Calculated properties

clean Ru(0001), reaction Ru(tmm)(CO)3 → Ru(tmm)(CO)2* + CO* (Ru(tmm)(CO)3 = tricarbonyl(trimethylenemethane)ruthenium) at a full inhibitor layer of methanesulfonic acid (bound by MeSO3H → CH3SO3* + ½ H2; 5.7 per nm²), 1.57 nm² supercell, gas pressure 10 Pa by transition-state theory on r2SCAN+rVV10 (remark: not checked against measurements; a structure isn't fully relaxed; an inhibitor lifts off the surface, over an unknown barrier; from a constrained structure, not a true saddle; includes a rearrangement of the surface; the inhibitors move aside, over an unknown barrier; with estimated vibrations) -> log10 of the prefactor of the reaction from the adsorbed state in s⁻¹ (250 °C) 12.5, log10 of the rate constant of the reaction from the adsorbed state in s⁻¹ (250 °C) -34.1
cubic GaSb, Zn-for-Ga substitution (Zn$_\text{Ga}$), defect charge -1, conc. 1E20 cm-3, temp. 300 K, relaxation-time approx., w/o free-carrier scattering by r2SCAN + T-matrix and Boltzmann transport (remark: this method missed its lab check on dopants that give free carriers; the defect's scattering is probably a little low) -> phonon frequency (below which 50% of the heat is carried) 1.2 THz, phonon mean free path (below which 50% of the heat is carried) 570 nm
aqueous conversion of [MnF3(H2O)3]⁻ (distorted octahedral, sextet) to [MnF3(H2O)2]⁻ (trigonal bipyramidal, sextet), stoichiometry completed with H₂O(l) by PBE0-D3(BJ)/SMD//B3LYP-D4 with no outer waters (remark: not checked against measurements) -> standard Gibbs energy change at 25 °C -15.9 kJ/mol
monoclinic (P21/c) Hf0.5Zr0.5O2 with Ca on 3.12% of the cation sites and compensating vacancies on 1.56% of the O sites, clamped to the polar phase's (111) plane at +3% biaxial strain, in its own lowest orientation, one quasi-random Zr16Hf15CaO63 cell by r2SCAN (remark: not checked against measurements) -> mean static permittivity (at fixed strain) 20.1, static permittivity normal to the film (at fixed strain, with its long axis at about 55° to the film's normal, its twofold axis at about 55° to the film's normal and the normal within its obtuse angle) 20.6, mean optical permittivity 4.76, lowest principal static permittivity (at fixed strain) 16.4, middle principal static permittivity (at fixed strain) 21.1, highest principal static permittivity (at fixed strain) 22.8
amorphous HfO2 with 6.7 OH per nm², reaction O-H* + Hf(NMe2)4 → O-Hf(NMe2)3* + HNMe2 (Hf(NMe2)4 = tetrakis(dimethylamido)hafnium) at a full inhibitor layer of hexamethyldisilazane (bound by SiMe3(NHSiMe3) + H* → SiC3H9* + SiC3H11N; 2.5 per nm²), 1.19 nm² cell by r2SCAN+rVV10 (remark: one patch of a glass that a learned potential made) -> Bader charge of the reacting O atom at the transition state -1.32 e, Bader charge of the reacting H atom at the transition state 0.58 e, Bader charge of the reacting Hf atom at the transition state 2.48 e, Bader charge of the reacting N atom at the transition state -1.23 e
gaseous RhF(CO)3, name: tricarbonylfluororhodium by ωB97X-D3(BJ) -> zero-point energy 0.730 eV, lowest harmonic wavenumber 52 cm-1, highest harmonic wavenumber 2282 cm-1
hydroxylated (-111) surface of monoclinic ZrO$_2$, with 4.5 bridging OH groups per nm², MoO2Cl2 adsorbed on a full inhibitor layer of ethanol (bound by EtOH + OH* → C2H5O* + H2O; 4.5 per nm²), surface cell area 1.33 nm² by ωB97M-V//r2SCAN+rVV10 (remark: not checked against measurements; includes a rearrangement of the surface) -> molecular adsorption energy (negative if bound) -2.13 eV
amorphous In-Ga-Zn-O (In:Ga:Zn = 1:2:1), In atom (neighbours O at 2.07, 2.09, 2.12 and 2.23 Å; nearest metal Ga at 2.87 Å; 1.93 Å from the defect) at an O vacancy (charge +1; the missing O was bonded to 1 In, 2 Ga and 1 Zn; nearest metals Ga at 1.8 Å, In at 1.9 Å, Ga at 2.1 Å, Zn at 2.5 Å and Zn at 3.5 Å) by LAK on r2SCAN geometries (remark: a learned potential made the glass; this form is never the stable one in HSE06) -> net s spin on the atom (in its PAW sphere) 0.039 electrons, net p spin on the atom (in its PAW sphere) 0.073 electrons, net d spin on the atom (in its PAW sphere) 0.015 electrons
α-cristobalite SiO2(101) with 4.9 single silanols per nm², B atom (bonded to 3 H, and to O of the surface) of intact adsorbed BH3, coverage 0.61 per nm² by r2SCAN ΔSCF on r2SCAN+rVV10 geometries (remark: not checked against measurements) -> core-level B 1s binding-energy shift (relative to B bonded to 3 H in gaseous BH3) -2.94 eV, initial-state part of the B 1s shift (relative to B bonded to 3 H in gaseous BH3) -0.97 eV, final-state (screening) part of the B 1s shift (relative to B bonded to 3 H in gaseous BH3) -1.97 eV
isolated system of one neutral technetium atom and one neutral lutetium atom, lowest state found, V(r)/(Z_1Z_2e²/4πε_0r) by scalar-relativistic r2SCAN (remark: not checked against measurements; r2SCAN's free Tc atom has a configuration that isn't the lowest in CCSD(T)) -> screening function (1.1 Å apart) 0.00304, screening function (1.2 Å apart) 0.00197, screening function (1.3 Å apart) 0.00126, screening function (1.4 Å apart) 0.000775, screening function (1.5 Å apart) 0.000451, screening function (1.6 Å apart) 0.000241
bare RuAl(110) surface, C atom (bonded to N and 2 C; C-N 1.37 Å, C-C 1.41 to 1.45 Å) of intact adsorbed benzotriazole, θ = 1.00 nm⁻² by r2SCAN+rVV10 -> height above the adsorbate-free surface's top heavy atom 2.2 Å
isolated system of one neutral cadmium atom and one neutral indium atom, lowest state found, head-on (180° c.m. scattering), c.m. energies by scalar-relativistic PBE0 (remark: not checked against measurements) -> distance of closest approach (at 1000 eV) 0.717 Å, distance of closest approach (at 3000 eV) 0.519 Å
a-InGaZnO$_4$ (6.9 OH/nm²), N atom (bonded to H and 2 C, and to Ga of the surface; donating an H bond to O) of intact adsorbed HNMe2, θ = 0.86 nm⁻² by r2SCAN on r2SCAN+rVV10 geometries (remark: one small patch, and a learned potential made the glass; the surface is metastable, as it has a lower form) -> Bader charge of N (ground state) -1.20 e, Bader charge of N (with the core hole, counting its charge) -1.22 e, adsorbate's gain of Bader electrons with the core hole (which overstates the charge transfer) 0.21
the gas-phase reaction BCl3 + H2O → BCl2(OH) + HCl by PBE0-D3(BJ) -> reaction enthalpy at 298 K -53.4 kJ/mol, reaction entropy at 298 K and 1 bar 4 J/(mol K)
amorphous In-Ga-Zn oxide (In:Ga:Zn = 4:1:1), Zn atom (bonded to 4 O; 3.76 Å from the defect) at interstitial H (charge -1; as H on metal; nearest metals In at 1.8 Å, Zn at 2.1 Å, In at 2.6 Å, Zn at 2.8 Å and In at 3.0 Å) by r2SCAN (remark: not checked against measurements; a learned potential made the glass; usually not the lowest form at this charge; without the cell's charged background, about 0.2 eV higher per unit of positive charge; with the core hole its sign may differ) -> initial-state Zn 1s binding-energy shift (relative to its element's mean in the defect-free film) 0.21 eV, initial-state Zn 1s binding-energy shift (relative to the same atom without the defect) -0.01 eV
dimer-reconstructed Si(100)-(2×1) surface with each dimer atom capped by one F, etch step (*Si)2GeF2 + HF(g) → (*Si)GeF3 + *SiH (HF breaking the Ge-Si back bond; once the site has reacted with 1 F2; Ge in place of the reacting Si atom), 1.18 nm² supercell by r2SCAN+rVV10 -> Ge-F distance at the transition state (a bond that the reaction forms) 1.91 Å, Si-H distance at the transition state (a bond that the reaction forms) 1.79 Å, F-H distance at the transition state (a bond that the reaction breaks) 1.17 Å, Ge-Si distance at the transition state (a bond that the reaction breaks) 2.95 Å, lower bound on the transition state's imaginary frequency 855 cm-1